First-principles data

Compound; Case; Theory; Remark; Result
interstitial O atom in the vicinity of the a-HfO2/a-InGa3Zn2O8 interface; 0.7 Å into the amorphous HfO2 from interface 1, bonded to 1 O at charge +2, bonded to 2 Hf + 2 Zn at charge -2; TASK; "one site in one model; shallow levels aren't counted; includes a wider rearrangement of the stack; its depth differs with its charge"; "stable charge state at the a-InGa3Zn2O8 VBM 2 e; stable charge state at the CBM of amorphous InGa3Zn2O8 -2 e"
V_O with added S near the a-Al2O3/a-InGa3Zn2O8 interface; 0.3 Å into the amorphous InGa3Zn2O8 from interface 1; HISS; "one site in one model; shallow levels aren't counted; the passivant doesn't stay bonded at the defect; includes a wider rearrangement of the stack; a more oxidized form may be more stable; a charge that is stable in HSE06 wasn't tried in r2SCAN; its depth differs with its charge"; stable charge state at the a-InGa3Zn2O8 VBM 6 e